{"compound": "TiHf₂NbO₈", "space_group": "Pmmm, orthorhombic", "system": "+2.4% (100) biaxial strain", "method": "GGA-PBEsol", "remark": "doubtful", "density of states within about 0.4 eV of the Fermi level [states/eV per atom]": 0.266, "spin polarisation near the Fermi level [%]": 19.85, "energy relative to the unstrained cell [meV/atom]": 14.62}
{"compound": "RuNi₃Si₈", "space_group": "R-3m, rhombohedral", "method": "GGA-PBE", "density of states within about 0.4 eV of the Fermi level [states/eV per atom]": 0.289}
{"compound": "TaNbP2", "space_group": "P-6m2", "method": "GGA-PBE", "density of states within about 0.4 eV of the Fermi level [states/eV per atom]": 0.242}
{"compound": "molybdenum diboride (MoB₂)", "space_group": "P6₃/mmc, hexagonal", "system": "under 16 GPa", "method": "GGA-PBE", "density of states within about 0.4 eV of the Fermi level [states/eV per atom]": 0.276}
{"compound": "Ti₂NbN₃", "space_group": "Immm, orthorhombic", "method": "GGA-PBEsol", "density of states within about 0.4 eV of the Fermi level [states/eV per atom]": 0.417, "energy relative to the Pmmm order [meV/atom]": -8.679}
{"compound": "Mn₃AlC", "space_group": "Pm-3m, cubic", "system": "ISPIN = 1", "method": "WC", "density of states within about 0.4 eV of the Fermi level [states/eV per atom]": 1.581}
{"compound": "Li₂NbSe₂", "space_group": "P-4m2, tetragonal", "system": "P-4m2 site ordering, fraction of unlike pairs = 67%", "method": "AM05", "density of states within about 0.4 eV of the Fermi level [states/eV per atom]": 0.890}
{"compound": "Co2NiPt2CuAl6", "space_group": "Pmm2", "method": "optB86b-vdW", "density of states within about 0.4 eV of the Fermi level [states/eV per atom]": 0.374}
{"compound": "ZrTiAs₂", "space_group": "P3m1, trigonal", "system": "P3m1 site ordering, fraction of unlike pairs = 32%", "method": "GGA-PBEsol", "density of states within about 0.4 eV of the Fermi level [states/eV per atom]": 0.430, "energy relative to the P-6m2 order with 27% unlike pairs [meV/atom]": 1.633}
{"compound": "niobium dioxide (NbO₂)", "space_group": "C2/m, monoclinic", "system": "-1.2% (100) biaxial strain", "method": "AM05", "density of states within about 0.4 eV of the Fermi level [states/eV per atom]": 0.288}
{"compound": "B2NSb", "space_group": "Amm2", "method": "PBE+D3(BJ)", "density of states within about 0.4 eV of the Fermi level [states/eV per atom]": 0.226}
{"compound": "ZrVS₄", "space_group": "Pc, monoclinic", "system": "ferromagnetic (001) planes stacked antiferromagnetically", "method": "GGA-PBEsol", "density of states within about 0.4 eV of the Fermi level [states/eV per atom]": 0.445, "largest spin moment on one atom [μB]": 0.926, "energy relative to the ferromagnetic start [meV per V atom]": 71.19}
{"compound": "RuCoNi₂Si₈", "space_group": "P2/m, monoclinic", "system": "-3% (001) biaxial strain", "method": "GGA-PBE", "density of states within about 0.4 eV of the Fermi level [states/eV per atom]": 0.276, "energy relative to the unstrained cell [meV/atom]": 19.78, "mean in-plane stress, positive in tension [GPa]": -7.947}
{"compound": "Pb₃Ge₈C", "space_group": "Pm, monoclinic", "system": "keeping the Sn₃Ge₈C lattice", "method": "LDA", "density of states within about 0.4 eV of the Fermi level [states/eV per atom]": 0.228}
{"compound": "HfZrTiN₃", "space_group": "C2/m, monoclinic", "system": "+1% biaxial strain in (001), no Poisson relaxation", "method": "TPSS", "density of states within about 0.4 eV of the Fermi level [states/eV per atom]": 0.327}
{"compound": "NbSi3C2Ge2", "space_group": "P3m1", "method": "GGA-PBEsol", "density of states within about 0.4 eV of the Fermi level [states/eV per atom]": 0.383}